First-principles data

compound	symmetry	method	remark	result
Pt4IrCo3	Pmma, no. 51	r²SCAN	-	mean Bader charge (Co) 0.63 e; mean Bader charge (Ir) -0.08 e; mean Bader charge (Pt) -0.45 e
I-AuBr	I41/amd	HSE	-	calculated band gap 2.5 eV
Sn9Au7Sr4	P-4m2, no. 115	r²SCAN	-	nearest neighbours (Au–Sn) 2.66 Å; nearest neighbours (Sn–Sn) 2.89 Å; nearest neighbours (Sr–Au) 3.58 Å; nearest neighbours (Sr–Sn) 3.58 Å
C13H24ClNO	P-1, no. 2	r²SCAN+rVV10 shifted to the HSE06 gap	-	onset of direct absorption at 1 per μm 5.23 eV; calculated onset above band gap 0.04 eV; onset of direct absorption at 10 per μm 5.85 eV; direct absorption at 589 nm 0.00 per μm; efficiency of an ideal solar cell 0.5 μm thick by direct absorption 0.0 %
GaZn3Ti12	P4/mmm, no. 123	r²SCAN	-	states at the Fermi level 0.87 per eV per atom
AmFrI3	Cmcm, no. 63	r²SCAN+rVV10	-	magnetic moment 1.4 μB/atom
CeCr3B4O12	R32, no. 155	r²SCAN+U shifted to the HSE06 gap	-	onset of direct absorption at 1 per μm 3.70 eV; calculated onset above band gap 0.16 eV; onset of direct absorption at 10 per μm 5.53 eV; direct absorption at 589 nm 0.00 per μm; efficiency of an ideal solar cell 0.5 μm thick by direct absorption 0.6 %
SrTiTeO6	P312	r²SCAN	-	electron mass (in the ab plane) 0.70 m_e; electron mass (along c) 3.5 m_e
Zr4Ir	I4/m	r²SCAN	-	formation energy -0.4 eV/atom
Rb2Mn2S3O12	P2_13, no. 198	r²SCAN+U	-	electrons per atom (filled shells, Rb 4p) 6.0; band centre from the valence band top (filled shells, Rb 4p) -9.27 eV; electrons per atom (filled shells, Mn 3d) 5.1; band centre from the valence band top (filled shells, Mn 3d) -1.74 eV; electrons per atom (filled shells, S 3p) 1.2; band centre from the valence band top (filled shells, S 3p) -6.97 eV
YCoNiGe2	I-4m2	r²SCAN	-	electrons per atom (filled shells, Y 4d) 2.2; band centre from the Fermi level (filled shells, Y 4d) -2.74 eV; electrons per atom (filled shells, Co 3d) 7.9; band centre from the Fermi level (filled shells, Co 3d) -2.10 eV; electrons per atom (filled shells, Ni 3d) 8.9; band centre from the Fermi level (filled shells, Ni 3d) -2.21 eV
CoLaSi2	Cmcm, no. 63	r²SCAN	-	mean Bader basin volume (La) 20.4 Å³; mean Bader basin volume (Co) 14.7 Å³; mean Bader basin volume (Si) 18.4 Å³
Al7Au3Gd	R-3c, no. 167	r²SCAN	-	mean Bader charge (Gd) 1.58 e; mean Bader charge (Au) -3.64 e; mean Bader charge (Al) 1.33 e
AlWTaTi	P4mm, no. 99	r²SCAN	metallic, and in good metals electrons carry most of the heat	electronic thermal conductivity by Wiedemann Franz at 300 K 15 W/(m K); bulk over shear modulus 2.27; longitudinal sound speed 5.03 km/s; transverse sound speed 2.65 km/s; mean sound speed 2.96 km/s; Debye temperature 347 K; minimum lattice thermal conductivity 0.89 W/(m K)
PdTe2	Pnnm	r²SCAN+rVV10	-	width of hyperbolic range 0.00 eV; mean interband ε2 from 800 to 2500 nm 41
GaZrSb	Fdd2, no. 43	r²SCAN	-	states at the Fermi level 0.31 per eV per atom
Rh2GeAs	Pmn2_1, no. 31	r²SCAN	-	interband ε2 (0.5 eV) 3.5; interband ε2 (0.75 eV) 7.1; interband ε2 (1 eV) 13; interband ε2 (1.25 eV) 18; interband ε2 (1.5 eV) 19; interband ε2 (2 eV) 21
Co3Fe2Ti	Cmmm, no. 65	r²SCAN	-	volume 12 Å³/atom
SrRh2	Fd-3m	r²SCAN	-	colour CIELAB (L*) 86; colour CIELAB (a*) -3; colour CIELAB (b*) 11; colour CIELAB (C*) 11
Ni6Sc2C	Fm-3m, no. 225	r²SCAN	-	wavelength (dip in reflectance) 520 nm; reflectance (dip in reflectance) 47 %
SnRu3Sc4	R-3m, no. 166	r²SCAN	-	resistivity times mean free path along worst axis 18.9 ×10⁻¹⁶ Ω m²
Hf6Si2P	P-62m, no. 189	r²SCAN	-	absorption of a small sphere in water (400 to 700 nm) 16 μm²/μm³; absorption of a small sphere in water (700 to 1350 nm) 3.6 μm²/μm³
uranium dinitride	Fm-3m, no. 225	r²SCAN	-	electrons per atom (filled shells, U 6d) 1.8; band centre from the valence band top (filled shells, U 6d) -3.79 eV; electrons per atom (filled shells, U 5f) 2.6; band centre from the valence band top (filled shells, U 5f) -1.83 eV; electrons per atom (filled shells, N 2p) 3.6; band centre from the valence band top (filled shells, N 2p) -2.61 eV
parafransoletite (Ca3Be2(HPO4)2(PO4)2·4H2O)	-	r²SCAN	-	elastic constant (C44) 40.0 GPa; elastic constant (C55) 43.5 GPa; elastic constant (C66) 49.3 GPa; elastic constant (C14) -0.2 GPa; elastic constant (C15) -2.8 GPa; elastic constant (C16) -4.7 GPa